Calculated properties

At the DD-PBE0 on HSE06 geometries level, a nearest-neighbor C_i–Au_Si pair in diamond cubic Si (charge -2, spin 1/2, about Cs symmetry, nucleus: Si with 4 Si at 2.30 to 2.36 Å, 3.35 Å from the atom with the most spin, mean of 2 alike) (remark: another electronic state than HSE06's) shows a net spin on the atom (in its Voronoi cell) of 0.037 electrons.